We ran ωB97M-V//r2SCAN+rVV10 on the reaction Zr* + F* + Ga(NMe2)3(g) → Zr(NMe2)* + GaF(NMe2)2(g) at the added Zr atom (originally bonded to 6 F) on β-phase ZrF4(100) with a single added ZrF4 unit (in-plane supercell area: 1.54 nm2) (remark: not checked against measurements) and found that its reaction energy of ligand uptake is 0.08 eV.